Simulation summary

r2SCAN meta-GGA run on half-Heusler yttrium platinum antimonide finished: κ_L along the highest-κ direction at 300 K (r2SCAN, BTE) = 4.18 W/(m·K), κ_L(isotopically pure)/κ_L(natural) − 1 (r2SCAN, 300 K) = 0.3 %
Boltzmann equation in r2SCAN+rVV10 run on Zn4SeS3 [No. 25], temperature: 300 finished: BTE-calculated mean phonon thermal conductivity κ_ph at 300 K using the r²SCAN functional = 20.89 W/(m·K), smallest eigenvalue of the κ_L tensor at 300 K (r2SCAN-BTE) = 20.25 W/(m·K), κ_L anisotropy (max/min) at 300 K from the r²SCAN phonon BTE = 1.07, average phonon broadening relative to mode frequency at 300 K from the BTE with the r2SCAN functional = 1.40 %, off-diagonal share of the lattice thermal conductivity at 300 K from r2SCAN Boltzmann transport = 1.00 %
HSEsol run on MgZnTe2 [P-4m2] finished: low-frequency dielectric constant = 8.6
r2SCAN meta-GGA run on TiPt8 [No. 139] finished: formation energy = -0.49 eV/atom
PET-MAD, anharmonic (SCPH), on a structure that the potential relaxed and DFT didn't run on BaCuTeF [P4/nmm], temperature: 300 finished: static frequency of the softest supercell mode at 300 K from SCPH with an MLIP = 14 1/cm, lowest cell-doubling ω_static (SCPH, 300 K, MLIP) = 14 1/cm, lattice anharmonicity σ for thermal plus zero-point displacements at 300 K by SCPH with a machine-learning force field = 0.37, F_vib(300 K, SCPH, MLIP) = -49.3 meV per atom, lowest temperature of dynamical stability from SCPH with an MLIP = 0.0 K, MLIP-based SCPH anharmonicity σ at T = 300 K excluding zero-point fluctuations = 0.37
r2SCAN+rVV10 run on SnGe2O6 [No. 15] finished: average volume per atom = 13.1 Å3/atom
r2SCAN+rVV10 run on ZrGe2O6 [No. 162] finished: ρ_calc = 5.91 g/cm^3, E_compound − E_competing phases = 40 meV per atom, energy of cohesion = 5.98 eV/atom
r2SCAN meta-GGA run on NaCd3O4 [No. 65] finished: bulk elastic modulus = 118 GPa